Q: What does RPBE give for the (100) facet of ZrNi₃Si₂ in C2/m?
A: The RPBE adsorption energy of Cl is -1.81 eV, the OH adsorption energy (RPBE) is -1.16 eV and the E_ads(Cl) − E_ads(OH) (RPBE) is -0.653 eV.

Task: estimate the DFT (r2SCAN) result for Mg2Te3O8 in C2/c.
Answer: density 4.89 g/cc, energy above the convex hull of competing phases -27 meV/atom and E_coh 4.28 eV atom⁻¹

Task: estimate the HSE06, of the electrons alone, at long wavelengths result for orthorhombic La₂TiO₅.
Answer: birefringence magnitude 0.032 and refraction index 1.984

Task: estimate the DFT (r2SCAN) result for the (001) facet of D022 TaGa₃.
Answer: surface energy per unit area 1.36 J/m²

Task: estimate the DFT (r2SCAN) result for ZnSnP₄O₁₂ in P2₁/c (without spin polarization).
Answer: density 3.48 g/cc and E_coh 5.02 eV atom⁻¹

Q: What does r2SCANh give for WSi₁₅C₁₆ in I4̄3m?
A: The calculated energy band gap is 0.71 eV.

Task: estimate the DFT (r2SCAN) result for the (101̄1) facet of K₃BaPt₈ in R3m.
Answer: surface energy per unit area 1.11 J/m²

Task: estimate the DFT (r2SCAN) result for ScHfGe₄ in Amm2.
Answer: calculated energy band gap 0.00 eV

Q: What does DFT (r2SCAN) give for Th₆MnHg₂ in P6̄2m?
A: The formation energy of the most stable exchange antisite pair is 0.55 eV.

Task: estimate the DFT (r2SCAN) result for the (310) facet of MnSc₂Se₄ in Fd3̄m (remark: on (310), with the saddle 0.77 eV below the gas).
Answer: r2SCAN activation energy for H₂O dissociation from the gas phase 0.00 eV

Q: What does r2SCAN+rVV10 give for the (213̄0) facet of Rh₃Cu₂Sb in P6̄2m?
A: The surface energy per unit area is 2.09 J/m².

Q: What does DFT (r2SCAN) give for the (0001) facet of MnFe₄Ga in P3m1?
A: The surface energy per unit area is 2.07 J/m².